DFT results

| compound | case | theory | remark | result |
|---|---|---|---|---|
| polar Pca2₁ phase of HfO2 with 3.12 cat.% Ba and 3.12 cat.% W | fully relaxed, one Hf30BaWO64 special quasirandom structure (SQS), single-domain, x_1 along the long axis and x_3 along P, with P referenced to fluorite | r2SCAN | not checked against measurements | elastic tensor component C11 293 GPa; elastic tensor component C22 382 GPa; elastic tensor component C33 368 GPa; elastic tensor component C23 129 GPa; elastic tensor component C13 82 GPa; elastic tensor component C12 118 GPa |
| wurtzite ZnS doped with 50% Cd on the cation sites | 0 GPa, Zn24Cd24S48 quasirandom supercell, single configuration, one polar domain | HSE06 | not checked against measurements | elastic tensor component C11 100 GPa; elastic tensor component C12 52 GPa; elastic tensor component C13 43 GPa; elastic tensor component C33 113 GPa; elastic tensor component C44 21 GPa |
| calcium- and tin-codoped wurtzite AlN, with 25% and 25% of cation sites occupied, respectively | 0 GPa, Al24Ca12Sn12N48 quasirandom supercell, single configuration, one polar domain | LDA | not checked against measurements; the gap is narrow, which makes responses unsure | elastic tensor component C11 232 GPa; elastic tensor component C12 113 GPa; elastic tensor component C13 104 GPa; elastic tensor component C33 213 GPa; elastic tensor component C44 65 GPa |
| Pca2₁ HfO2 with 6.25% Sc on cation sites and 3.12% H on anion sites | fully relaxed, one Hf30Sc2O62H2 special quasirandom structure (SQS), single-domain, x_1 along the long axis and x_3 along P, with P referenced to fluorite | r²SCAN+rVV10 | not checked against measurements | elastic tensor component C11 400 GPa; elastic tensor component C22 404 GPa; elastic tensor component C33 402 GPa; elastic tensor component C23 132 GPa; elastic tensor component C13 117 GPa; elastic tensor component C12 152 GPa |
| charge-compensated Al/Y co-doped polar orthorhombic HfO2 (Pca2_1) with Al on 3.12% and Y on 3.12% of cation sites and vacancies on 1.56% of O sites | fully relaxed, one Hf30AlYO63 special quasirandom structure (SQS), single-domain, x_1 along the long axis and x_3 along P, with P referenced to fluorite | PBEsol | not checked against measurements | elastic tensor component C11 345 GPa; elastic tensor component C22 381 GPa; elastic tensor component C33 380 GPa; elastic tensor component C23 127 GPa; elastic tensor component C13 105 GPa; elastic tensor component C12 136 GPa |
| polar Pca2₁ phase of ZrO2 with 3.12 cat.% La and 3.12 cat.% V | fully relaxed, one Zr30LaVO64 special quasirandom structure (SQS), single-domain, x_1 along the long axis and x_3 along P, with P referenced to fluorite | LDA | not checked against measurements | elastic tensor component C11 336 GPa; elastic tensor component C22 368 GPa; elastic tensor component C33 351 GPa; elastic tensor component C23 126 GPa; elastic tensor component C13 108 GPa; elastic tensor component C12 136 GPa |
| polar orthorhombic (space group No. 29) Hf0.5Zr0.5O2 with Sr on 3.12% of cation sites, compensating V_O on 1.56% and uncompensated V_O on 1.56% of O sites | fully relaxed, one Zr16Hf15SrO62 special quasirandom structure (SQS), single-domain, x_1 along the long axis and x_3 along P, with P referenced to fluorite | r2SCAN | not checked against measurements | elastic tensor component C11 338 GPa; elastic tensor component C22 384 GPa; elastic tensor component C33 381 GPa; elastic tensor component C23 129 GPa; elastic tensor component C13 109 GPa; elastic tensor component C12 136 GPa |
| polar Pca2₁ phase of Hf0.5Zr0.5O2 with 3.12 cat.% Zn and 3.12 cat.% W | fully relaxed, one Hf15Zr15ZnWO64 special quasirandom structure (SQS), single-domain, x_1 along the long axis and x_3 along P, with P referenced to fluorite | HSE06 | not checked against measurements | elastic tensor component C11 310 GPa; elastic tensor component C22 393 GPa; elastic tensor component C33 387 GPa; elastic tensor component C23 124 GPa; elastic tensor component C13 84 GPa; elastic tensor component C12 118 GPa |